Formula, System, Theory, Remark, Energy of the solute at its most stable segregation site minus that at an interstitial site in bulk CuAl2 [eV]
interstitial B at the (211) twin boundary in θ-CuAl2, 0.74 nm² per solute atom, r2SCAN, not checked against measurements, -0.62